gas-phase proton-transfer reaction MoO₂I₂ + H₂O₂ → MoO₂(OOH)I + HI by ωB97X-D3(BJ) → Mo-I distance (reacting bond in the first reactant) 2.57 Å, Mo-I Mayer bond order (reacting bond in the first reactant) 1.12, Hirshfeld charge on the Mo in the first reactant 0.75 e, H-O distance (reacting bond in the second reactant) 0.97 Å, H-O Mayer bond order (reacting bond in the second reactant) 0.98
the gas-phase protolysis MoHCp(CO)3 + HI → MoCpI(CO)3 + H2 by ωB97X-D3(BJ) → Mo-I distance (new bond in the first product) 2.79 Å, Mo-I Mayer bond order (new bond in the first product) 0.98, Hirshfeld charge on the Mo in the first product 0.32 e, H-H distance (new bond in the second product) 0.76 Å, H-H Mayer bond order (new bond in the second product) 1.00